DFT results

amorphous oxide of In and Zn in the atomic ratio 1:1, hydroxyl's O at interstitial H (charge +1); r2SCAN with a full core hole (remark: such values missed their lab check; a learned potential made the glass; some sites aren't minima in HSE06; some sites include a lasting rearrangement of the glass); O K-edge XAS center-of-mass shift vs. the same atom with no defect (avg. of the 6 sites with 1 O–In and 2 O–Zn bonds) 0.97 eV; mean change in the first moment of the O K-edge absorption spectrum of each atom on introducing the defect, over the 4 O atoms bonded to 3 Zn 0.90 eV